Calculated properties

formula; symmetry; system; functional; remark; result
Ba2RuH6; Fm-3m, #225; hole-type charge carriers; HSE06 with spin–orbit coupling; The holes are so heavy that they may hop rather than move in bands, which the calculation assumes; "Seebeck coefficient at 900 K (doping 1e+18 per cm³) 887 μV/K; Seebeck coefficient at 900 K (doping 1e+19 per cm³) 689 μV/K; Seebeck coefficient at 900 K (doping 1e+20 per cm³) 491 μV/K; Seebeck coefficient at 900 K (doping 1e+21 per cm³) 295 μV/K"
α-B2O3; P3121, #152; -; r²SCAN; signs depend on the cell's orientation; "piezoelectric strain coefficient (d11) -1.5 pC/N; piezoelectric strain coefficient (d14) 1.0 pC/N"
HfGeTe4; Cmc21, #36; at 300 K; r²SCAN+rVV10; -; "median speed (heat carriers along the best direction) 1.4 km/s; median lifetime (heat carriers along the best direction) 21 ps"
FeAsSe; P21/c; electrons; r²SCAN with spin–orbit coupling; The undoped crystal's own electrons and holes change the coefficient by 10 μV/K or more up to 10¹⁹ per cm³ at 600 K and up to 10²⁰ at 900 K, and the second set's often at heavier doping and lower temperature too. Those values hang on the gap, and on giving electrons and holes the same relaxation time. r2SCAN usually makes a gap too narrow; "Seebeck coefficient at 600 K (doping 1e+18 per cm³) -144 μV/K; Seebeck coefficient at 600 K (doping 1e+19 per cm³) -488 μV/K; Seebeck coefficient at 600 K (doping 1e+20 per cm³) -365 μV/K; Seebeck coefficient at 600 K (doping 1e+21 per cm³) -191 μV/K"
Ba5P4; Pnma, #62; -; r²SCAN+rVV10 and r²SCAN; -; "strongest infrared line 159 cm-1; strongest infrared line's intensity 1257 km/mol; total infrared intensity 4396 km/mol; highest polar longitudinal frequency 368 cm-1"
BaAl2GeS6; P1, #1; -; r²SCAN; signs depend on the cell's orientation; "piezoelectric strain coefficient (d31) -1.1 pC/N; piezoelectric strain coefficient (d32) -1.3 pC/N; piezoelectric strain coefficient (d33) 7.3 pC/N; piezoelectric strain coefficient (d34) 12.2 pC/N; piezoelectric strain coefficient (d35) -6.6 pC/N; piezoelectric strain coefficient (d36) 8.1 pC/N"
NaSrP; P-62m, #189; at 600 K; r²SCAN+rVV10; -; "median free path (heat carriers) 15 nm; median speed (heat carriers) 2.8 km/s; median lifetime (heat carriers) 4.5 ps"
YTaO4; P21/c, #14; hole-type charge carriers; r²SCAN with spin–orbit coupling; -; "Seebeck coefficient at 300 K (doping 1e+18 per cm³) 722 μV/K; Seebeck coefficient at 300 K (doping 1e+19 per cm³) 524 μV/K; Seebeck coefficient at 300 K (doping 1e+20 per cm³) 330 μV/K; Seebeck coefficient at 300 K (doping 1e+21 per cm³) 162 μV/K"
pseudo-orthorhombic CaAl2Si2O8; -; -; r²SCAN; signs depend on the cell's orientation; "Pockels coefficient (r12) -0.08 pm/V; Pockels coefficient (r41) -0.06 pm/V"
alpha-ZrNI; Pmmn; -; r²SCAN+rVV10 and r²SCAN; -; "electron Frohlich coupling 1.19; electron polaron binding 67 meV; electron polaron mass 0.71 m_e; hole Frohlich coupling 1.12; hole polaron binding 67 meV; hole polaron mass 0.56 m_e"
MnGe(BO3)2; R-3; -; r²SCAN+U and HSE06; -; static dielectric constant 9.4
BiZn2VO6; P-1, #2; -; r²SCAN; -; static dielectric constant 14.8
BaSr2Bi2; P-3m1, #164; at 300 K; r²SCAN+rVV10; -; "cubic forces at classical thermal displacements percent of harmonic 21; four phonon percent of heat carrying phonons scattering 7; tunnelling percent of conductivity 4"
Ca2CrRuO6; C2/m, #12; -; r²SCAN+U and HSE06; -; static dielectric constant 24.8
α-CoSO4; -; -; r²SCAN+U; without LO-TO splitting; highest zone-center phonon frequency 1233 cm⁻¹
Al4(P2S6)3; C2; holes; r²SCAN with spin–orbit coupling; -; "Seebeck coefficient at 600 K (doping 1e+18 per cm³) 734 μV/K; Seebeck coefficient at 600 K (doping 1e+19 per cm³) 536 μV/K; Seebeck coefficient at 600 K (doping 1e+20 per cm³) 340 μV/K; Seebeck coefficient at 600 K (doping 1e+21 per cm³) 155 μV/K"
CaFe2O(BO3)2; R32, #155; -; HSE; -; "electronic permittivity 2.91; refractive index 1.71; birefringence 0.086; reflectance below the gap 0.068; electronic polarisability 15.9 Å³ per formula unit"
CaSnF6; Fm-3m, #225; -; r²SCAN; -; "strongest infrared line 568 cm-1; strongest infrared line's intensity 1300 km/mol; total infrared intensity 2012 km/mol; highest polar longitudinal frequency 643 cm-1"
Ba2SrB6O12; R-3c, #167; hole-type charge carriers; HSE06 with spin–orbit coupling; -; "Seebeck coefficient at 300 K (doping 1e+18 per cm³) 716 μV/K; Seebeck coefficient at 300 K (doping 1e+19 per cm³) 517 μV/K; Seebeck coefficient at 300 K (doping 1e+20 per cm³) 318 μV/K; Seebeck coefficient at 300 K (doping 1e+21 per cm³) 114 μV/K"
Ba3Fe2TeO9; P63mc, #186; -; r²SCAN+U; -; "rms displacement at 298 K (Ba, c) 0.087 Å; rms displacement at 298 K (Ba, perpendicular to c) 0.079 Å; rms displacement at 298 K (Fe, c) 0.066 Å; rms displacement at 298 K (Fe, perpendicular to c) 0.070 Å; rms displacement at 298 K (Te, c) 0.057 Å; rms displacement at 298 K (Te, perpendicular to c) 0.060 Å"
Pd5Au2In; I4/mmm, #139; -; PBEsol with spin–orbit coupling; -; phonon energy below which half of the resistivity at 77 K lies 12 meV
Ca2(O2)F2; C2/m, #12; -; r²SCAN; -; "electronic permittivity 2.58; ionic permittivity 5.12; refractive index 1.60; birefringence 0.080; reflectance below the gap 0.054; electronic polarisability 6.44 Å³ per formula unit"
MgTe6O13; R-3, #148; -; r²SCAN; -; highest polar longitudinal frequency 808 cm-1
rhombohedral BiAlO3; -; at 300 K; r²SCAN; -; "lattice thermal conductivity 4.7 W/(m K); isotopically pure lattice thermal conductivity 4.7 W/(m K); lattice thermal conductivity in 100 nm grains 3.2 W/(m K); lattice thermal diffusivity 1.7 mm²/s; isochoric heat capacity 2.84 MJ/(m³ K); heat capacity weighted anharmonic linewidth percent of frequency 3.7"
CaLaFeCrO6; Pc; -; r²SCAN+U and HSE06; signs depend on the cell's orientation; "piezoelectric stress coefficient (e11) 0.26 C/m²; piezoelectric stress coefficient (e12) -0.61 C/m²; piezoelectric stress coefficient (e13) 0.14 C/m²; piezoelectric stress coefficient (e15) -0.07 C/m²; piezoelectric stress coefficient (e24) -0.20 C/m²; piezoelectric stress coefficient (e26) -0.25 C/m²"
K2Co(SeO3)2; C2/m, #12; -; HSE; -; "electronic permittivity 3.03; refractive index 1.74; birefringence 0.204; reflectance below the gap 0.073; electronic polarisability 15.7 Å³ per formula unit"
RbLiMoO4; Cc, #9; hole-type charge carriers; HSE06 with spin–orbit coupling; The holes are so heavy that they may hop rather than move in bands, which the calculation assumes; "Seebeck coefficient at 900 K (doping 1e+18 per cm³) 867 μV/K; Seebeck coefficient at 900 K (doping 1e+19 per cm³) 668 μV/K; Seebeck coefficient at 900 K (doping 1e+20 per cm³) 470 μV/K; Seebeck coefficient at 900 K (doping 1e+21 per cm³) 273 μV/K"
In2AlAs3; I-4m2, #119; hole-type charge carriers; HSE06 with spin–orbit coupling; -; "Seebeck coefficient at 600 K (doping 1e+18 per cm³) 544 μV/K; Seebeck coefficient at 600 K (doping 1e+19 per cm³) 352 μV/K; Seebeck coefficient at 600 K (doping 1e+20 per cm³) 186 μV/K; Seebeck coefficient at 600 K (doping 1e+21 per cm³) 76 μV/K"
Ba3Sb2O; Pbam; -; HSE06 with spin–orbit coupling; -; "undoped conductivity over relaxation time (600 K) 0.0015 ×10¹⁸ per Ω m s; undoped conductivity over relaxation time (900 K) 0.047 ×10¹⁸ per Ω m s"
CuPt-ordered Ga2AsP; R3m; holes; HSE06 with spin–orbit coupling; -; "highest power factor over relaxation time (300 K) 8.4 ×10¹⁰ W/(m K² s); highest power factor over relaxation time (600 K) 29 ×10¹⁰ W/(m K² s); highest power factor over relaxation time (900 K) 57 ×10¹⁰ W/(m K² s)"
BaMo3Se3; P63/m, #176; -; r²SCAN; -; "percent change of axes for 1 percent of volume (a) 0.44; percent change of axes for 1 percent of volume (c) 0.13"
Al2SbTe4; P4/nnc, #126; at 300 K; r²SCAN+rVV10; -; "cubic forces at classical thermal displacements percent of harmonic 19; four phonon percent of heat carrying phonons scattering 7; tunnelling percent of conductivity 6"